Compound; Symmetry; System; Functional; Result
the gas-phase protolysis GeH4 + CH3CH2OH → GeH3OCH2CH3 + H2; -; -; PBE0-D3(BJ)//ωB97X-D3(BJ); reaction enthalpy at 298 K -7.4 kJ/mol
monoclinic ZrO2; P2_1/c; complex formed by a Mg atom occupying a Zr lattice site and a Nb atom occupying a Zr lattice site, charge -2, spin 1/2, about C1 symmetry, nucleus: O with 3 Zr at 2.15 to 2.26 Å and 1 Nb at 2.21 Å, 2.21 Å from the atom with the most spin; PBEsol on HSE06 geometries; "isotropic ¹⁷O hyperfine coupling a 1.63 MHz; axial ¹⁷O hyperfine coupling b (A∥ = a + 2b) -2.77 MHz; quadrupole coupling eQVzz/h of ¹⁷O -0.88 MHz; net spin on the atom (in its Voronoi cell) 0.028 electrons"